Calculations on a neutral silicon-site vacancy (site 2 of 3) in a sheet of Si3H (32-atom cell, H-rich) with PBEsol (remark: doubtful) yield a defect formation energy of 2.8 eV.
With PBE, we obtain for trigonal CsK3Pt2C4 [P3m1, No. 156] (remark: doubtful) a static εr of 13.
Calculations on rhombohedral AuFeCr2Te6 [R3, No. 146] with rVV10 yield a length of lattice vector a of 6.982 Å and a unit-cell edge length c of 18.37 Å.
Calculations on rhombohedral SbVC2 [R3m, No. 160] with HSE06 yield a calculated direct band gap of 1.145 eV.
Calculations on cubic Cu [Fm-3m, No. 225] with LDA yield a mean density of states in a window of roughly ±0.4 eV centred on EF of 0.283 states/eV per atom.
With PBEsol, we obtain for a neutral As vacancy (next to 3 Al and 1 Ga) in GaAl4As5 [Imm2] (30-atom cell, from the pure elements) (remark: doubtful: it includes the strain energy of another functional's geometry) a defect formation energy of 3.5 eV.
With PBE, we obtain for monoclinic Zn3CdS2Se2 [Pm, No. 6] an average nearest-neighbor distance around Zn (CN = 4) of 2.443 Å and an average nearest-neighbor distance around Cd (CN = 4) of 2.583 Å.
With PBE+D3, we obtain for the (10-11) surface of SrAl2Si2 [P-3m1] (9.8 Å film) (remark: doubtful: it includes the strain energy of another functional's geometry) a specific surface energy of 1.1 J/m².
With r2SCAN, we obtain for the (100) surface plane of monoclinic WGeSi [C2/m, No. 12] (16.0 Å film) (remark: doubtful: it includes the strain energy of another functional's geometry) a specific surface energy of 2.1 J/m².
Calculations on a two-dimensional crystal of monoclinic Sn2SSe3 [P2_1/m, No. 11] (1 layer) with r2SCAN+D3(BJ) (remark: doubtful) yield an ionization potential (IP) of 6.5 eV.
With MS2, we obtain for the (010) surface plane of monoclinic Ga4PAs3 [Cm, No. 8] (10.1 Å film) an ionization potential (IP) of 5.2 eV.
Calculations on the (010) surface of Hf2TiC3 [Immm] (4.5 Å film) with r2SCAN (remark: doubtful: it includes the strain energy of another functional's geometry) yield a specific surface energy of 1.9 J/m².
With PET-OMat-S (machine-learned potential), we obtain for orthorhombic BeCd2SSe2 [Imm2, No. 44] a ΔHf of -0.7 eV atom⁻¹.
Calculations on a neutral As-on-Ga antisite (site 2 of 2) in GaAlAs2 [R3m] (32-atom cell) with r2SCAN yield a net magnetic moment of the simulation cell (spin only) of 0.001 Bohr magnetons and a largest local magnetic moment (spin contribution) of 0.000 Bohr magnetons.
With PET-OMAD-S (machine-learned potential), we obtain for cubic Ti3Sn [Pm-3m, No. 221] an atomic volume of 17 Å^3/atom.
Calculations on trigonal PbSiC2 [P3m1, No. 156] with r2SCAN+D3(BJ) yield a calculated HOMO-LUMO gap of 0.174 eV.
Calculations on the (001) surface plane of anatase-type ZrO2 [I4_1/amd, No. 141] (10.8 Å film) with PBEsol yield an ionization potential (IP) of 6.0 eV.
Calculations on the (11-20) surface of Al2PSb [R3m] (12.4 Å film) with MACE-MPA-0 (machine-learned potential) yield a specific surface energy of 0.5 J/m².
With PET-OMat-S (machine-learned potential), we obtain for tetragonal YRh2Si2 [I4/mmm, No. 139] an atomic volume of 16 Å^3/atom.
Calculations on cubic ZnIn3Se3S [Pm-3m, No. 221] with r2SCAN yield a calculated electronic band gap of 0.0 eV.
Calculations on the (001) surface plane of MnP-type NiSi [Pnma, No. 62] (8.2 Å film) with LDA yield a mean density of states in a window of roughly ±0.2 eV centred on EF of 0.426 states/eV per atom.
Calculations on Ru2SnSeS2 [Pc] with PET-MAD-S 1.6 (machine-learned potential) yield a bulk modulus B0 of 120 GPa.
Calculations on Cu8SbAs3 [Amm2] with LDA yield a mean density of states in a window of roughly ±0.4 eV centred on EF of 0.312 states/eV per atom.
With r2SCAN+rVV10, we obtain for WMoC [P21212] a mean density of states in a window of roughly ±0.4 eV centred on EF of 0.493 states/eV per atom.
With PBE+D3(BJ), we obtain for monoclinic MoReS4 [C2/m, No. 12] a ΔHf of -0.7 eV atom⁻¹.
With SevenNet-0 (machine-learned potential), we obtain for orthorhombic TiNbO4 [Cmmm, No. 65] a ΔHf of -2.8 eV atom⁻¹.
With r2SCAN, we obtain for a neutral oxygen-site vacancy (site 2 of 3) in trigonal Na14Mn2O9 [P-3, No. 147] (25-atom cell) a net magnetic moment of the simulation cell (spin only) of 10 Bohr magnetons and a largest local magnetic moment (spin contribution) of 4.334 Bohr magnetons.
Calculations on a neutral oxygen-site vacancy in sinoite (Si2N2O) (30-atom cell, from the pure elements) with SevenNet-0 (machine-learned potential) yield a defect formation energy of 6.7 eV.
Calculations on monoclinic Cs2LiGaH4F2 [C2/m, No. 12] with LDA yield an atomic volume of 15 Å^3/atom.
Calculations on silicon on the carbon site in orthorhombic LaNiC2 [Amm2, No. 38] (1 in 16) with PBE yield a mean density of states in a window of roughly ±0.4 eV centred on EF of 0.435 states/eV per atom.
With PBEsol, we obtain for Sn substituting for Zr in HfZrSi2S2 [P4mm] (1 in 4) a length of lattice vector a of 3.539 Å, a unit-cell edge length c of 8.039 Å, an average distance from the impurity site to the 9 nearest atoms of 2.827 Å and a ΔV/V (per-atom volumes) of 2.437 %.
With rVV10, we obtain for I substituting for Te (site 3 of 3) in Zr4S2Se3Te3 [P3m1] (1 in 9) a length of lattice vector a of 3.778 Å, a unit-cell edge length c of 26.57 Å, an average distance from the impurity site to the 3 nearest atoms of 3.020 Å and a ΔV/V (per-atom volumes) of 0.353 %.